When an Y–W defect pair (Y_Hf–W_Hf) in HfZrO₄ (space group Pc) (polar orthorhombic phase, Hf and Zr in alternate (001) planes, charge +1, atom: Y with 7 O at 2.15 to 2.40 Å, part of the defect) is calculated with HSE06 ΔSCF on r2SCAN geometries (remark: such values missed their lab check, which had only other elements), the Y 3d XPS chemical shift vs. Y on the Hf site (q = -1) is 0.44 eV.

When Sc on Al's site next to Y on Al's site in wurtzite AlN (space group P63mc) (charge 0, atom: Y with 5 N at 2.16 to 2.99 Å, part of the defect) is calculated with PBEsol ΔSCF on r2SCAN geometries (remark: such values missed their lab check, which had only other elements), the Y 3d XPS chemical shift vs. Y on the Al site (q = 0) is -0.03 eV.

We ran PBEsol ΔSCF on r2SCAN geometries on an O–Ge defect pair (Oᵢ–Ge_Y) in cubic Y₂O₃ (charge +1, on the Y site with 6 O at 2.25 to 2.33 Å, atom: Y with 7 O at 2.18 to 2.69 Å, 2.7 Å from the defect) (remark: such values missed their lab check, which had only other elements) and found that its Y 3d core-level shift relative to the same site in the perfect crystal is 0.26 eV and its Y 3d core-level binding energy shift relative to the average over Y sites in the perfect crystal is 0.24 eV.

When a vacancy–Y defect pair (Va_O–Y_La) in A-La₂O₃ (charge -2, on the O site with 6 La at 2.73 Å, atom: Y with 5 O at 2.22 to 2.53 Å, part of the defect) is calculated with r2SCAN ΔSCF (remark: such values missed their lab check, which had only other elements; less sure, as charge may have moved towards the hole), the Y 3d XPS chemical shift vs. Y on the La site (q = 0) is -1.52 eV and the core-hole screening contribution to the Y 3d binding-energy shift with respect to substitutional Y_La with charge 0 is -0.95 eV.

When Mg on Hf's site next to Y on Hf's site in monoclinic HfO2 (space group P21/c) (charge -1, atom: Y with 7 O at 2.17 to 2.85 Å, part of the defect) is calculated with HSE06 ΔSCF on r2SCAN geometries (remark: such values missed their lab check, which had only other elements), the Y 3d XPS chemical shift vs. Y on the Hf site (q = -1) is 0.36 eV.

We ran PBEsol ΔSCF on r2SCAN geometries on a vacancy–Y defect pair (Va_Ca–Y_Ca) in fluorite CaF₂ (charge -1, atom: Y with 8 F at 2.18 to 2.32 Å, part of the defect) (remark: such values missed their lab check, which had only other elements) and found that its Y 3d XPS chemical shift vs. Y on the Ca site (q = +1) is -1.07 eV.

When Ga on Zr's site next to Y on Zr's site in monoclinic ZrO2 (space group P21/c) (charge -2, atom: Y with 7 O at 2.17 to 2.41 Å, part of the defect) is calculated with r2SCAN ΔSCF (remark: such values missed their lab check, which had only other elements), the Y 3d XPS chemical shift vs. Y on the Zr site (q = -1) is 0.03 eV, the initial-state Y 3d binding-energy shift with respect to the Y_Zr defect with charge -1 is 0.05 eV and the core-hole screening contribution to the Y 3d binding-energy shift with respect to substitutional Y_Zr with charge -1 is -0.02 eV.